Calculated properties

| formula | symmetry | system | functional | one-dimensional root-mean-square displacement of silicon at 298 K from r2SCAN [Å] |
|---|---|---|---|---|
| Ti5Si2N3 | No. 166 | element: Si | r2SCAN, harmonic | 0.087 |